Crystal & Space group & Case & Theory & Result \\
\hline
1T-NbS2 & P-3m1 & -1% uniaxial strain along [0001] & LDA & electronic density of states near the Fermi level (within about 0.2 eV) 0.617 states/eV per atom; average electron speed at the Fermi level 4.400 10⁵ m/s \\
Fe$_5$Ir & Amm2 & - & r²SCAN & electronic density of states near the Fermi level (within about 0.2 eV) 1.130 states/eV per atom; spin polarisation near the Fermi level -43.34 % \\
IrSi$_2$ & C2/m & - & PBEsol & electronic density of states near the Fermi level (within about 0.2 eV) 0.299 states/eV per atom \\
V$_4$MnRu & P4/mmm & - & MS0 & electronic density of states near the Fermi level (within about 0.2 eV) 0.590 states/eV per atom \\